optPBE-vdW predicts that LuCrO₄ in I4₁/amd, tetragonal (ferromagnetic (001) planes stacked antiferromagnetically) (remark: doubtful: it includes the strain energy of another functional's geometry) has an energy relative to the ferromagnetic start of 34.42 meV per Cr atom.

LDA predicts that RbMgCrCl₆ in P312, trigonal (without spin polarization) (remark: doubtful: it includes the strain energy of another functional's geometry) has an energy relative to the ferromagnetic start of 1542 meV per Cr atom.